DFT results

InGaZnO$_{4}$ in the amorphous phase, O atom (bonded to 3 In and 1 Zn; 3.64 Å from the defect) at interstitial H (charge -1; as a hydroxyl; nearest metals Ga at 2.7 Å, In at 2.8 Å, In at 2.8 Å, Zn at 2.9 Å and In at 2.9 Å) by r2SCAN meta-GGA (remark: not checked against measurements; a learned potential made the glass; it may ionize in a larger cell; metals trap two of the electrons, and in HSE06 such forms are almost never as stable as charge +1; without the cell's charged background, about 0.2 eV higher per unit of positive charge; with the core hole its sign may differ) => O 1s binding energy shift in the initial-state approximation, relative to the O mean in the pristine film 0.16 eV, change in the atom's initial-state O 1s binding energy on introducing the defect 0.04 eV